DFT results

Compound & Symmetry & Case & Theory & ⟨d$_{NN}$⟩ [Å] & Vertical distance between the film's topmost and bottommost nuclei [Å] & min. internuclear distance [Å] \\
\hline
MoNbN & P3m1, No. 156 & (11-20) face, 6.2 Å film & r2SCAN & 2.021 & 4.666 & 1.966 \\
Au$_2$Pt$_3$ & R-3m, No. 166 & (0001) face, 11.6 Å film & r2SCAN & 2.815 & 9.497 & 2.815 \\